DFT results

crystal  symmetry  functional  reflectance at a wavelength of 450 nm [%]  reflectance at a wavelength of 550 nm [%]  reflectance at a wavelength of 633 nm [%]  reflectance at a wavelength of 650 nm [%]
ZrTi3Fe4  No. 123  DFT (r2SCAN)  49  49  50  50
Sr2Pd  Pnma  DFT (r2SCAN)  37  49  59  61
ZrTaCr  No. 74  DFT (r2SCAN)  54  61  62  62
MgIrIn  No. 131  DFT (r2SCAN)  30  39  51  52
FeCoNiZn  No. 216  DFT (r2SCAN)  66  60  55  56
Cu3Zn  No. 59  DFT (r2SCAN)  63  79  88  88
La3YAg2  No. 26  DFT (r2SCAN)  53  62  62  62
CsScCl3  P63/mmc  r²SCAN+rVV10  6  6  17  22
BiPd3O6  No. 65  DFT (r2SCAN)  36  37  36  38
Zr5TaC6  C2/m  DFT (r2SCAN)  40  40  42  42
Pd3Pt2Sb  No. 65  DFT (r2SCAN)  57  61  64  64
ScZrFeCo  No. 99  DFT (r2SCAN)  50  48  54  55